Computed values

With LDA, we obtain for the (100) surface of Sc6WN8 [Fm-3m] a surface formation energy of 1.35 J/m².
Calculations on the (111) surface of Zr2AlSi3 [#38] with r2SCAN yield a surface formation energy of 1.56 J/m².
With r2SCAN, we obtain for the (10-14) surface of Al12O17 [#186] (remark: may be polar) a surface formation energy of 1.62 J/m².
With r2SCAN, we obtain for the (100) surface of YbNiRhAs2 [#129] (without spin polarization) a surface formation energy of 1.04 J/m².
Calculations on the (30-31) surface of ω-Hf with r2SCAN yield a surface formation energy of 2.13 J/m².
With r2SCAN, we obtain for the (100) surface of Sr4Bi2Te [I-42d] (remark: may be polar) a surface formation energy of 0.70 J/m².
Calculations on the (301) surface of Sc3Ni [#62] (without spin polarization) with r2SCAN yield a surface formation energy of 1.43 J/m².
With r2SCAN, we obtain for the (0001) surface of Li2ZnF4 [#148] a surface formation energy of 0.47 J/m².
Calculations on the (111) surface of NbFeSn [#216] with r2SCAN yield a surface formation energy of 1.91 J/m².
Calculations on the (01-12) surface of Tl3Sb3O11 [#148] with r2SCAN (remark: may be polar) yield a surface formation energy of 0.81 J/m².
With r2SCAN, we obtain for the (2-1-13) surface of TiSnB2O3N2 [#149] a surface formation energy of 1.24 J/m².
Calculations on the (301) surface of CaAl2S4 [#62] with r2SCAN yield a surface formation energy of 0.53 J/m².
Calculations on the (116) surface of Mn2Os3Si [#139] with r2SCAN yield a surface formation energy of 2.67 J/m².
Calculations on the (100) surface of YAgBr2Cl2 [Cmmm] with r2SCAN yield a surface formation energy of 0.07 J/m².
With r2SCAN, we obtain for the (112) surface of NdNiGe3 [#107] (without spin polarization) a surface formation energy of 0.87 J/m².
Calculations on the (0001) surface of Mg6Cd4Ti8O9 [#164] with r2SCAN yield a surface formation energy of 0.41 J/m².